PBE gives TaVN2 [Cm] a formation energy of -1.1 eV/atom.

PET-OMAD-S (machine-learned potential) predicts that orthorhombic TiW2ReS8 [No. 25] (remark: doubtful: it includes the strain energy of another functional's geometry) has a formation energy of -0.8 eV/atom.

PBEsol gives a (11-20) slab of trigonal ordered In0.5Ga0.5Sb [No. 156] (6.7 Å film) an electron affinity of 4.5 eV.

vdW-DF-cx gives a (110) slab of tetragonal SnPbS2 [No. 123] (11.8 Å film) an electron affinity of 3.3 eV.

PBEsol gives a (11-20) film of PdAu (about 8 Å thick ({110} on the underlying cubic axes), with Ag for the outermost Pd) (remark: doubtful) a density of states within about 0.2 eV of the Fermi level of 0.369 states/eV per atom.

LAK predicts that a (110) slab of cubic KH [No. 225] (11.9 Å film) (remark: doubtful: it includes the strain energy of another functional's geometry) has a surface energy of 0.4 J/m2.

r²SCAN predicts that a neutral Zr-on-Hf antisite (ZrHf) in a sheet of Hf2ZrS4Te2 (36-atom cell) has an electron affinity of 5.0 eV.

PET-OMat-S (machine-learned potential) gives CoPtSi4 [R-3m] a formation energy of -0.5 eV/atom.